Calculated properties

compound & symmetry & system & theory & result \\
\hline
tetragonal Cu$_2$CoGaSe$_4$ & I$\bar{4}$2m, no. 121 & - & r²SCAN & DOS within ~0.2 eV of E$_F$ 0.384 states/eV per atom; spin polarisation near the Fermi level 47.43 %; largest on-site spin moment 2.083 Bohr magnetons \\
B1 scandium monoantimonide & - & - & vdW-DF2 & DOS within ~0.2 eV of E$_F$ 0.171 states/eV per atom; mean Fermi velocity ⟨v$_F$⟩ 5.559 10⁵ m/s; G$_H$ 35.02 GPa; Hill Young's modulus E$_H$ 87.24 GPa; C$_{11}$ 124.0 GPa; C$_{12}$ 23.74 GPa \\
monoclinic Zr$_2$NiGeSi & C2/m, no. 12 & under biaxial strain of -1.2% in the (001) plane & r²SCAN & DOS within ~0.2 eV of E$_F$ 0.535 states/eV per atom; strain energy 4.110 meV/atom; average in-plane normal stress (+ tensile, − compressive) -3.588 GPa \\
cubic HfCu$_4$Zn & F$\bar{4}$3m, no. 216 & -1.5% axial strain in the [110] direction & GGA-PBEsol & DOS within ~0.2 eV of E$_F$ 0.195 states/eV per atom; strain energy 1.949 meV/atom; uniaxial stress (+ tensile, − compressive) -3.084 GPa \\
ReHf₂S₃Se₃ & Cm & - & GGA-PBEsol & DOS within ~0.2 eV of E$_F$ 0.236 states/eV per atom \\
D022 NbPd$_3$ & I4/mmm, no. 139 & pressure: 2 GPa & WC & DOS within ~0.2 eV of E$_F$ 0.477 states/eV per atom; mean Fermi velocity ⟨v$_F$⟩ 4.521 10⁵ m/s \\
hexagonal niobium(II) sulfide (NbS) & P$\bar{6}$m2, no. 187 & under biaxial strain of +0.75% in the (0001) plane & r²SCAN & DOS within ~0.2 eV of E$_F$ 0.614 states/eV per atom; mean Fermi velocity ⟨v$_F$⟩ 5.636 10⁵ m/s; strain energy 1.910 meV/atom; average in-plane normal stress (+ tensile, − compressive) 2.420 GPa \\
monoclinic Nb$_2$TaSiGe$_5$ & C2, no. 5 & under biaxial strain of -2.4% in the (001) plane & GGA-PBEsol & DOS within ~0.2 eV of E$_F$ 0.416 states/eV per atom; strain energy 22.51 meV/atom; average in-plane normal stress (+ tensile, − compressive) -10.05 GPa \\
tetragonal SrTi$_2$HfO$_6$ & P4/mmm, no. 123 & pressure: 2 GPa & DFT-LDA & DOS within ~0.2 eV of E$_F$ 0.433 states/eV per atom \\
Ni2CuSn & Fm-3m & -0.75% uniaxial strain along [001] & GGA-PBEsol & DOS within ~0.2 eV of E$_F$ 0.536 states/eV per atom; mean Fermi velocity ⟨v$_F$⟩ 6.235 10⁵ m/s; strain energy 0.040 meV/atom; uniaxial stress (+ tensile, − compressive) -0.084 GPa \\
Hf2GaN & R-3m & - & GGA-PBEsol & DOS within ~0.2 eV of E$_F$ 0.351 states/eV per atom; mean Fermi velocity ⟨v$_F$⟩ 5.177 10⁵ m/s \\
ZrTaMo4 & Cmmm & +2.4% shear strain between [010] and [001] & GGA-PBEsol & DOS within ~0.2 eV of E$_F$ 0.541 states/eV per atom; strain energy 2.381 meV/atom; shear component of the stress tensor 1.992 GPa \\